PrAgPb (P6_3mc, no. 186) by HSE06 (remark: 4f levels left out) => calculated bandgap energy 0.00 eV
ScRuPtSn (I-4m2, no. 119) by r²SCAN => calculated bandgap energy 0.00 eV
NiPdPt2 (R3m) by HSE06 => calculated bandgap energy 0.00 eV
Na2CuF4 (P2_1/c, no. 14) by r²SCAN+U => calculated bandgap energy 3.11 eV